Calculated properties

According to r2SCAN+rVV10 on rev-vdW-DF2 geometries, an ordered monolayer of the aminosilane C11H19NSi (O-H* + R-SiMe2(NMe2) → O-SiMe2R* + HNMe2, R = benzyl) on α-quartz SiO2(0001) slab with a geminal hydroxyl coverage of 9.7 OH/nm² (remark: not checked against measurements; a small difference, which magnifies errors) has a reaction energy ΔE_r per molecule inserted into the monolayer (from 1.95 to 2.44 molecules/nm², negative if downhill) of -1.1 eV and a reaction energy ΔE_r per molecule inserted into the monolayer (from 2.44 to 3.25 molecules/nm², negative if downhill) of 0.7 eV. At the DD-r2SCAN level, the As_Ge–Sb_Ge complex in argutite (GeO2) (lowest-energy configuration for each charge state) (remark: the pair may not be bound; its two charges lie on unlike sites or axes; not checked against measurements) shows a (2+/0) defect level above the top of the valence band of 4.16 eV, a d(E_T − E_V)/dp, +2/0 level of 34 meV/GPa and a pressure dependence of the (+2/0) level depth below E_C, d(E_C − E_T)/dP of 19 meV/GPa.